Calculated properties

Crystal, Symmetry, Theory, Magnetic moment [μ_B/atom]
BiAlB2S6, "P1, No. 1", r²SCAN+rVV10, 0.00
KCaF3, Cmcm, r2SCAN meta-GGA, 0.00
ilmenite cadmium metastannate, -, r2SCAN meta-GGA, 0.00
Hg4SiS6, "Cc, No. 9", HSE06 hybrid DFT, 0.00
YbZnGe, P63mc, r2SCAN meta-GGA, 0.00
Sc2ON, "I41/amd, No. 141", r2SCAN meta-GGA, 0.00
Cs2Pb2O3, "Cmcm, No. 63", r²SCAN+rVV10, 0.00
SbCO2I3, "P4/mmm, No. 123", r²SCAN+rVV10, 0.00
scandium monosulphide (ScS), "P63/mmc, No. 194", r2SCAN meta-GGA, 0.00
Nb3Te2, "I4/mmm, No. 139", vdW-DF-cx, 0.00
RbAuC4, "R-3m, No. 166", r²SCAN+rVV10, 0.00
La4N3, "Pm-3m, No. 221", GGA-PBEsol, 0.00
RbBi(IO3)4, Cc, r²SCAN+rVV10, 0.00
R-diniobium pentoxide, "C2/m, No. 12", r2SCAN meta-GGA, 0.00
Ba2Pd, "R-3m, No. 166", r²SCAN+rVV10, 0.00
CsSnVO4, "P3m1, No. 156", r²SCAN+rVV10, 0.00